r²SCAN and r²SCAN+rVV10 predicts that ordered Mg0.8Cd0.2Te [P3m1, #156] (remark: signs depend on the cell's orientation) has an electrooptic constant r33 of 1.45 pm/V, an electrooptic constant r13 of -1.15 pm/V, an electrooptic constant r51 of -1.05 pm/V and an electrooptic constant r22 of 1.04 pm/V.

r2SCAN predicts that ordered Cd0.5Zn0.5SiAs2 [I-4, #82] (remark: signs depend on the cell's orientation) has an electrooptic constant r63 of -3.31 pm/V, an electrooptic constant r41 of -3.11 pm/V, an electrooptic constant r51 of 0.11 pm/V and an electrooptic constant r13 of 0.10 pm/V.

r²SCAN and r²SCAN+rVV10 gives PO2F (phosphenic fluoride) [P212121, #19] (remark: signs depend on the cell's orientation) an electrooptic constant r41 of 0.47 pm/V, an electrooptic constant r63 of 0.45 pm/V and an electrooptic constant r52 of 0.39 pm/V.

r2SCAN gives GaAlTeO6 [P42nm, #102] (remark: signs depend on the cell's orientation) an electrooptic constant r33 of 0.21 pm/V, an electrooptic constant r13 of -0.20 pm/V and an electrooptic constant r51 of -0.16 pm/V.

r2SCAN predicts that Cu2CdSiTe2S2 [C2, #5] (remark: signs depend on the cell's orientation) has an electrooptic constant r32 of 3.58 pm/V, an electrooptic constant r43 of 3.15 pm/V, an electrooptic constant r63 of 2.42 pm/V, an electrooptic constant r52 of 2.31 pm/V, an electrooptic constant r22 of 2.20 pm/V and an electrooptic constant r41 of 1.98 pm/V.

r2SCAN gives Ag2Cu2TiS4 [I-42m, #121] (remark: signs depend on the cell's orientation) an electrooptic constant r63 of -2.30 pm/V and an electrooptic constant r41 of -1.11 pm/V.

r²SCAN and r²SCAN+rVV10 gives SrAg2SiSe3S [P1] (remark: signs depend on the cell's orientation) an electrooptic constant r31 of 0.93 pm/V, an electrooptic constant r62 of 0.86 pm/V, an electrooptic constant r13 of -0.80 pm/V, an electrooptic constant r41 of 0.49 pm/V, an electrooptic constant r42 of -0.43 pm/V and an electrooptic constant r12 of -0.35 pm/V.

r2SCAN gives LiScP2O7 (lithium scandium pyrophosphate) [P21, #4] (remark: signs depend on the cell's orientation) an electrooptic constant r22 of 1.86 pm/V, an electrooptic constant r32 of 1.18 pm/V, an electrooptic constant r43 of 0.75 pm/V, an electrooptic constant r61 of -0.73 pm/V, an electrooptic constant r63 of -0.54 pm/V and an electrooptic constant r52 of -0.40 pm/V.

r2SCAN predicts that ekanite (Ca2ThSi8O20) (remark: signs depend on the cell's orientation) has an electrooptic constant r41 of 0.25 pm/V.

r2SCAN predicts that melilite-type Ba2ZnGe2OS6 (remark: signs depend on the cell's orientation) has an electrooptic constant r63 of 0.88 pm/V and an electrooptic constant r41 of 0.68 pm/V.

r2SCAN gives w-boron nitride (remark: signs depend on the cell's orientation) an electrooptic constant r33 of 0.39 pm/V, an electrooptic constant r13 of -0.10 pm/V and an electrooptic constant r51 of -0.03 pm/V.

r2SCAN gives Ca3Ti2O7 [Imm2, #44] (remark: signs depend on the cell's orientation) an electrooptic constant r33 of -23.9 pm/V, an electrooptic constant r51 of -17.5 pm/V, an electrooptic constant r23 of -14.9 pm/V, an electrooptic constant r13 of -10.9 pm/V and an electrooptic constant r42 of -4.83 pm/V.

r²SCAN and r²SCAN+rVV10 predicts that AgGaTeS [Cc, #9] (remark: signs depend on the cell's orientation) has an electrooptic constant r42 of -4.72 pm/V, an electrooptic constant r51 of 4.55 pm/V, an electrooptic constant r23 of -4.43 pm/V, an electrooptic constant r13 of 4.11 pm/V, an electrooptic constant r53 of 2.56 pm/V and an electrooptic constant r31 of 1.85 pm/V.

r2SCAN predicts that La2Ag2O2TeSe [P4mm, #99] (remark: signs depend on the cell's orientation) has an electrooptic constant r33 of 1.15 pm/V, an electrooptic constant r13 of -0.56 pm/V and an electrooptic constant r51 of 0.12 pm/V.

r2SCAN predicts that RhSbTe [P213, #198] (remark: signs depend on the cell's orientation) has an electrooptic constant r41 of 0.28 pm/V.

r2SCAN gives half-Heusler FeTiTe (remark: signs depend on the cell's orientation) an electrooptic constant r41 of 1.63 pm/V.